Calculated properties

PBEsol on HSE06 geometries gives a complex of a substitutional calcium impurity at the aluminum site and a substitutional zirconium impurity at the aluminum site (Ca_Al–Zr_Al) in 2H-AlN (charge +1, spin 1/2, about C1 symmetry, nucleus: Zr with 4 N at 1.99 to 2.07 Å, part of the defect, 4.73 Å from the atom with the most spin) (remark: the isotropic part lacks core polarization) a ⁹¹Zr anisotropic hyperfine coupling constant b (A∥ = a + 2b) of -0.06 MHz.
PBEsol on HSE06 geometries gives Mn on Zr's site in monoclinic ZrO2 (P21/c) (charge -1, spin 2, about C1 symmetry, nucleus: Zr with 7 O at 2.06 to 2.31 Å, 3.3 Å from the atom with the most spin) (remark: hardly checked against measurements for such a metal; the isotropic part lacks core polarization) a ⁹¹Zr anisotropic hyperfine coupling constant b (A∥ = a + 2b) of -0.35 MHz.
r2SCAN on HSE06 geometries predicts that a complex of a substitutional aluminum impurity at the hafnium site and a substitutional fluorine impurity at the oxygen site (Al_Hf–F_O) in ordered Hf0.5Zr0.5O2 (Pc) (polar orthorhombic phase, Hf and Zr in alternate (001) planes, charge +1, spin 1/2, on the O site with 2 Hf and 1 Zr at a mean 2.11 Å, about C1 symmetry, nucleus: Zr with 7 O at 2.02 to 2.43 Å, 2.43 Å from the atom with the most spin) (remark: a lower, rearranged state exists; the isotropic part lacks core polarization; in a test radical the isotropic part was over 25% off the all-electron value) has a ⁹¹Zr anisotropic hyperfine coupling constant b (A∥ = a + 2b) of 0.46 MHz.
r2SCAN on HSE06 geometries predicts that an oxygen-site vacancy (V_O) in zircon (ZrSiO4) (charge +1, spin 1/2, about Cs symmetry, nucleus: Zr with 7 O at 2.08 to 2.23 Å, 3.13 Å from the atom with the most spin) (remark: this charge is never the stable one; the isotropic part lacks core polarization; in a test radical the isotropic part was over 25% off the all-electron value) has a ⁹¹Zr anisotropic hyperfine coupling constant b (A∥ = a + 2b) of -2.52 MHz.
HSE06 gives Al on La's site next to Zr on La's site in hexagonal La2O3 (P-3m1) (charge 0, spin 1/2, about Cs symmetry, nucleus: Zr with 5 O at 2.05 to 2.34 Å and 1 Al at 3.12 Å, part of the defect and with the most spin) (remark: hardly checked against measurements for such a metal; this charge is never the stable one; the orbital term is left out, and may be large; the isotropic part lacks core polarization) a ⁹¹Zr anisotropic hyperfine coupling constant b (A∥ = a + 2b) of -4.82 MHz.
PBEsol on HSE06 geometries gives a complex of a substitutional zirconium impurity at the silicon site and an oxygen interstitial (Zr_Si–O_i) in alpha-quartz SiO2 (P3221) (charge -1, spin 1/2, about C1 symmetry, nucleus: Zr with 5 O at 1.95 to 2.06 Å, part of the defect, 2.06 Å from the atom with the most spin) (remark: the isotropic part lacks core polarization) a ⁹¹Zr anisotropic hyperfine coupling constant b (A∥ = a + 2b) of 1.00 MHz.
HSE06 gives a complex of a substitutional silicon impurity at the aluminum site and a substitutional zirconium impurity at the aluminum site (Si_Al–Zr_Al) in alpha-Al2O3 (charge +1, spin 1/2, about C1 symmetry, nucleus: Zr with 6 O at 1.99 to 2.19 Å, part of the defect and with the most spin) (remark: hardly checked against measurements for such a metal; this charge is never the stable one; the orbital term is left out, and may be large; the isotropic part lacks core polarization) a ⁹¹Zr anisotropic hyperfine coupling constant b (A∥ = a + 2b) of 26.8 MHz.